Calculated properties

| crystal | symmetry | theory | remark | result |
|---|---|---|---|---|
| Ge4S5 | Cmcm | r2SCAN+D4 with independent particles and HSE06's gap, at long wavelengths | - | zero-frequency birefringence at the independent-particle level 0.215; static refractive index in the independent-particle approximation 2.55 |
| Ni₃Ga₂Al | P6/mmm | r2SCAN meta-GGA | - | atomic volume 13.8 Å3/atom |
| Hf2Mo3Si | R-3m | r2SCAN, intrinsic part, bands filled at 300 K | - | σ_SH (r2SCAN) -121 ħ/e S/cm; r²SCAN intrinsic SHC for a spin current polarized along its flow direction 343 ħ/e S/cm |
| Pt₂AuIn₃Sn₃ | P3m1 | r2SCAN+rVV10 | - | color coordinate difference a* − b* 5.0 |
| Cs₂Er₂W₂SiO₁₂ | P2₁2₁2₁ | PBE0 | 4f levels left out | theoretical minimum vertical gap between the valence and conduction bands 5.70 eV |
| CsGe₈H | P2₁/m | HSE06 hybrid DFT | - | theoretical bandgap energy 0.69 eV |
| ordered Mg₀.₅Hg₀.₁₂₅Cd₀.₂₅Zn₀.₁₂₅Sb₂ | P1 | r2SCAN+rVV10 | - | formation energy -0.11 eV atom⁻¹ |
| Zr3RuC | P4/mmm | GGA-PBEsol | - | bulk modulus B 180 GPa |